DFT results

[HSE06 hybrid DFT] baddeleyite (ZrO2), Ta(Zr)–H(i), charge -1, spin 1/2, about C1 symmetry, nucleus: Zr with 7 O at 2.07 to 2.26 Å, 3.53 Å from the atom with the most spin (remark: hardly checked against measurements for such a metal; the isotropic part is numerically unsure by about 3 MHz; the isotropic part lacks core polarization): ⁹¹Zr principal hyperfine coupling constant of smallest magnitude = -4.92 MHz, A(⁹¹Zr) principal value (middle in magnitude) = -5.22 MHz, A(⁹¹Zr) principal value (largest in magnitude) = -6.01 MHz
[HSE06 on r²SCAN geometries] ZnO (space group P63mc) doped with 2.6×10²¹ cm⁻³ V (6.25% of the Zn sublattice), periodic array of neutral dopants, at the undoped r2SCAN lattice, no spin-orbit coupling (remark: this method missed its lab check): optical effective mass of electrons m*_opt = 0.562 m_e, unscreened plasma energy ħω_p = 2.55 eV
[optB88-vdW//rev-vdW-DF2] bromine transfer from adsorbed SiHBr2 to the Si-terminated HfSi(210) surface (b < c < a setting) to form adsorbed SiHBr (remark: not checked against measurements): reaction energy for separately adsorbed reactants and products = -0.27 eV
[LAK on r²SCAN geometries] amorphous Ga2O3, Ga atom (bonded to 5 O; 3.36 Å from the defect) at an O vacancy with one H 2.6 Å away (charge -1; as H on metal; the missing O was bonded to 4 Ga; the metals nearest to the vacant site are Ga at 1.5 Å, Ga at 1.8 Å, Ga at 2.3 Å, Ga at 2.3 Å and Ga at 3.3 Å) (remark: such values missed their lab check; a learned potential made the glass; metals trap two of the electrons): ⁷¹Ga NMR quadrupolar coupling parameter C_Q = -16.4 MHz